Simulation summary

formula, space group, case, method, remark, result
HfPdAg, I4mm, "+1% uniaxial strain along [110], other dimensions held", CHGNet 0.3.0 (machine-learned potential), -, strain energy 1.054 meV atom⁻¹; σ_uniaxial (tensile > 0) 1.825 GPa
BiInO3, Pna2_1, +1.5% biaxial strain in the (100) plane, PET-MAD-S 1.6 (machine-learned potential), -, strain energy 2.521 meV atom⁻¹; mean in-plane stress (negative in compression) 1.860 GPa
In4N2AsSb, P-4m2, +1.5% uniaxial strain along [100], PET-OMat-S (machine-learned potential), -, strain energy 0.999 meV atom⁻¹; σ_uniaxial (tensile > 0) 0.853 GPa
Ga4TeSeS2, -, "freestanding sheet, +0.75% uniaxial strain along a shortest lattice vector", CHGNet 0.3.0 (machine-learned potential), -, "strain energy 0.155 meV atom⁻¹; in-plane uniaxial stress (+ tensile, − compressive) 0.211 N/m"
K3AsP2, C2/c, -0.8% uniaxial strain along [100], PET-MAD-S 1.6 (machine-learned potential), -, strain energy 0.097 meV atom⁻¹; σ_uniaxial (tensile > 0) -0.118 GPa
Sc6WO12, R-3, "+2.4% biaxial strain in the (0001) plane, other dimensions held", DFT (PBEsol), doubtful: two programs disagree under PBEsol, strain energy 14.16 meV atom⁻¹
LaCe2Fe3Ge9, Fmm2, +0.5% biaxial strain in the (001) plane, PET-OMat-S (machine-learned potential), -, strain energy 0.563 meV atom⁻¹; mean in-plane stress (negative in compression) 0.929 GPa
NbGeC2, P3m1, -2% biaxial strain in the (0001) plane, MACE-MPA-0 (machine-learned potential), -, strain energy 10.29 meV atom⁻¹; mean in-plane stress (negative in compression) -6.463 GPa